Al2BiLaO6 (P4/mmm, No. 123) by MACE-MPA-0 (machine-learned potential) => volume 11.1 Å³ per atom